DFT results

monoclinic ZnC4H4Se4 (C2) by MACE-MPA-0 (machine-learned potential) => V/N 19.2 Å3/atom
trigonal strontium ruthenium oxide SrRu2O6 (P-31m) by PET-MAD-S 1.6 (machine-learned potential) => V/N 13.6 Å3/atom
trigonal rubidium cesium zinc phosphide RbCsZn2P2 (P-3m1) by TASK => hole eff. mass (directional harmonic avg.) 0.268 m_0
NaTlAg2Te2 (P-3m1) by r2SCAN (remark: doubtful) => hole eff. mass (directional harmonic avg.) 0.603 m_0